At the r²SCAN with a full core hole level, an O atom (of a hydroxyl; neighbours Zn at 1.97 Å (which has 4 O), Zn at 2.17 Å (4 O), In at 2.20 Å (5 O); H at 0.970 Å; 0.97 Å from the defect) at interstitial H (charge +1; as a hydroxyl; nearest metals Zn at 2.4 Å, In at 2.6 Å, Zn at 2.6 Å, Zn at 2.8 Å and In at 2.9 Å) in low-density a-InGaZnO4 (ρ = 5.24 g/cm³) (1 eV broadening, energy scale calibrated to ZnO's measured peak) (remark: not checked against measurements; a learned potential made the glass) shows a peak cross-section of the O K-edge absorption (1st of 3 peaks) of 1.68 Mb, a peak cross-section of the O K-edge absorption (2nd of 3 peaks) of 0.53 Mb and a peak cross-section of the O K-edge absorption (3rd of 3 peaks) of 0.56 Mb.